HfSn<sub>3</sub>S<sub>8</sub> (P-3m1) | r2SCAN+D3(BJ) | density: 4.763 g/cm3 | mean nearest-neighbor separation: 2.562 Å | lattice parameter along the a axis: 7.317 Å | cell length c: 5.948 Å | average distance from Hf to its 6 nearest neighbors: 2.563 Å | average distance from Sn to its 6 nearest neighbors: 2.569 Å
Sr<sub>2</sub>H<sub>2</sub>BrCl (P4mm) | GGA-PBE | density: 3.809 g/cm3 | mean nearest-neighbor separation: 2.716 Å | average distance from Br to its 9 nearest neighbors: 3.278 Å | average distance from Cl to its 9 nearest neighbors: 3.205 Å
In<sub>4</sub>Ga<sub>4</sub>As<sub>4</sub>BiSb<sub>3</sub> (R3m) | GGA-PBEsol | density: 5.812 g/cm3 | mean nearest-neighbor separation: 2.554 Å | lattice parameter along the a axis: 8.668 Å | cell length c: 21.24 Å | average distance from Bi to its 4 nearest neighbors: 2.740 Å | average distance from Sb to its 4 nearest neighbors: 2.696 Å
Cd<sub>4</sub>Se<sub>3</sub>S (P-43m) | GGA-PBEsol | density: 5.456 g/cm3 | mean nearest-neighbor separation: 2.577 Å | lattice parameter along the a axis: 6.025 Å | average distance from S to its 4 nearest neighbors: 2.545 Å | average distance from Se to its 4 nearest neighbors: 2.631 Å
CsPbI<sub>2</sub>Br perovskite (P4/mmm) | r²SCAN | density: 4.659 g/cm3 | mean nearest-neighbor separation: 3.328 Å | lattice parameter along the a axis: 6.365 Å | cell length c: 5.928 Å | average distance from Br to its 2 nearest neighbors: 2.964 Å | average distance from I to its 2 nearest neighbors: 3.183 Å
RuIr<sub>2</sub>NiAl<sub>4</sub> (Pmmm) | GGA-PBEsol | density: 10.47 g/cm3 | mean nearest-neighbor separation: 2.548 Å | lattice parameter along the a axis: 2.962 Å | unit-cell edge length b: 5.840 Å | cell length c: 5.977 Å | average distance from Ir to its 14 nearest neighbors: 2.746 Å
Al7InP6As2 (C2) | GGA-PBE | density: 3.001 g/cm3 | mean nearest-neighbor separation: 2.410 Å | lattice parameter along the a axis: 23.13 Å | unit-cell edge length b: 5.615 Å | cell length c: 5.616 Å | cell angle beta (conventional cell): 104.0 deg
Ga<sub>2</sub>AlBAs<sub>4</sub> (Pm) | GGA-PBE | density: 4.693 g/cm3 | mean nearest-neighbor separation: 2.299 Å | lattice parameter along the a axis: 5.563 Å | unit-cell edge length b: 3.883 Å | cell length c: 7.813 Å | cell angle beta (conventional cell): 90.11 deg
YTaMo<sub>4</sub> (F-43m) | GGA-PBEsol | density: 10.15 g/cm3 | mean nearest-neighbor separation: 2.815 Å | lattice parameter along the a axis: 7.535 Å | average distance from Mo to its 6 nearest neighbors: 2.664 Å
AlInN<sub>2</sub> (Pmc2<sub>1</sub>) | GGA-PBEsol | density: 5.528 g/cm3 | mean nearest-neighbor separation: 1.958 Å | average distance from Al to its 4 nearest neighbors: 1.909 Å | average distance from In to its 4 nearest neighbors: 2.150 Å
Ti<sub>12</sub>BCSi<sub>4</sub> (P-62m) | GGA-PBE | density: 4.526 g/cm3 | mean nearest-neighbor separation: 2.480 Å | lattice parameter along the a axis: 6.760 Å | cell length c: 6.578 Å | average distance from B to its 6 nearest neighbors: 2.322 Å | average distance from C to its 6 nearest neighbors: 2.273 Å
SnGe2O6 (C2/c) | r²SCAN | density: 4.981 g/cm3 | mean nearest-neighbor separation: 1.773 Å | lattice parameter along the a axis: 9.998 Å | unit-cell edge length b: 9.079 Å | cell length c: 5.614 Å | cell angle beta (conventional cell): 109.6 deg